Within PBEsol, the band of the Si-O stretch of OH bonded to Si (mixed with the motion of the slab's own bonds; Si-O stretch of O bonded to Mo and Si; the higher in wavenumber of 2 such; 4 modes per cell) at the reacting site after the step O-H* + O-MoOCl3* → (O)2MoOCl2* + HCl (earlier: MoOCl4 binds at O-H and loses Cl as HCl) on SiO₂ (amorphous, surface OH: 4.1 nm⁻²) (in-plane cell area of 1.5 nm²) (remark: such values missed their lab check in r2SCAN+rVV10; one small patch, and a learned potential made the glass; another conformer than in r2SCAN+rVV10; the product may have lower forms) is found to have an intensity-weighted mean harmonic frequency of 992 cm⁻¹.